uvarovite (Ca3Cr2Si3O12) by r²SCAN+U and HSE06 → position of the strongest infrared absorption band 820 cm⁻¹, integrated intensity of the strongest infrared absorption band 5303 km/mol, total integrated IR intensity 16385 km/mol, ω_LO,max 991 cm⁻¹
Ba(O2)3 (space group C2/c) by PBEsol → position of the strongest infrared absorption band 1210 cm⁻¹, integrated intensity of the strongest infrared absorption band 1650 km/mol, total integrated IR intensity 3227 km/mol, ω_LO,max 1253 cm⁻¹
Zr3Pd4Sb4 (space group I-42m) by r2SCAN → position of the strongest infrared absorption band 202 cm⁻¹, integrated intensity of the strongest infrared absorption band 893 km/mol, total integrated IR intensity 1623 km/mol, ω_LO,max 219 cm⁻¹
Y2ScSbO7 (space group Imma, no. 74) by r2SCAN → position of the strongest infrared absorption band 394 cm⁻¹, integrated intensity of the strongest infrared absorption band 1437 km/mol, total integrated IR intensity 9961 km/mol, ω_LO,max 795 cm⁻¹
Ag2MnGeS4 (space group I-4, no. 82) by r²SCAN and HSE06 → position of the strongest infrared absorption band 367 cm⁻¹, integrated intensity of the strongest infrared absorption band 617 km/mol, total integrated IR intensity 1992 km/mol, ω_LO,max 401 cm⁻¹
Cu2SnF8 (space group C2/m, no. 12) by r²SCAN and HSE06 → position of the strongest infrared absorption band 550 cm⁻¹, integrated intensity of the strongest infrared absorption band 630 km/mol, total integrated IR intensity 2452 km/mol, ω_LO,max 655 cm⁻¹
Sr2NbN3 (space group Cmc21) by r2SCAN → position of the strongest infrared absorption band 641 cm⁻¹, integrated intensity of the strongest infrared absorption band 2006 km/mol, total integrated IR intensity 7060 km/mol, ω_LO,max 846 cm⁻¹
SrFe(SeO4)2 (space group P-1) by r²SCAN+U and HSE06 → position of the strongest infrared absorption band 849 cm⁻¹, integrated intensity of the strongest infrared absorption band 973 km/mol, total integrated IR intensity 4961 km/mol, ω_LO,max 914 cm⁻¹
MgSnAsP (space group I212121, no. 24) by r²SCAN+rVV10 and r²SCAN → position of the strongest infrared absorption band 344 cm⁻¹, integrated intensity of the strongest infrared absorption band 337 km/mol, total integrated IR intensity 1305 km/mol, ω_LO,max 373 cm⁻¹
α-AgF2 (space group Pbca, no. 61) by r²SCAN and HSE06 → position of the strongest infrared absorption band 441 cm⁻¹, integrated intensity of the strongest infrared absorption band 331 km/mol, total integrated IR intensity 751 km/mol, ω_LO,max 532 cm⁻¹
Ba4In2Te2Se5 (space group P4/mbm, no. 127) by r²SCAN+rVV10 and r²SCAN → position of the strongest infrared absorption band 98 cm⁻¹, integrated intensity of the strongest infrared absorption band 386 km/mol, total integrated IR intensity 2417 km/mol, ω_LO,max 239 cm⁻¹
SrCaSb (space group I4/mmm, no. 139) by r²SCAN+rVV10 and r²SCAN → position of the strongest infrared absorption band 127 cm⁻¹, integrated intensity of the strongest infrared absorption band 231 km/mol, total integrated IR intensity 619 km/mol, ω_LO,max 221 cm⁻¹
BaAg2SnSe3S (space group P1, no. 1) by r²SCAN+rVV10 and r²SCAN → position of the strongest infrared absorption band 229 cm⁻¹, integrated intensity of the strongest infrared absorption band 298 km/mol, total integrated IR intensity 1336 km/mol, ω_LO,max 352 cm⁻¹
AgAl5Se8 (space group P-42m) by r²SCAN+rVV10 and r²SCAN → position of the strongest infrared absorption band 362 cm⁻¹, integrated intensity of the strongest infrared absorption band 1809 km/mol, total integrated IR intensity 4416 km/mol, ω_LO,max 430 cm⁻¹
K2MgMo2O8·2H2O (space group P-1, no. 2) by r2SCAN → position of the strongest infrared absorption band 3425 cm⁻¹, integrated intensity of the strongest infrared absorption band 4722 km/mol, total integrated IR intensity 15903 km/mol, ω_LO,max 3481 cm⁻¹
Zn(OH)F (space group Pnma, no. 62) by r2SCAN → position of the strongest infrared absorption band 3684 cm⁻¹, integrated intensity of the strongest infrared absorption band 503 km/mol, total integrated IR intensity 1586 km/mol, ω_LO,max 3719 cm⁻¹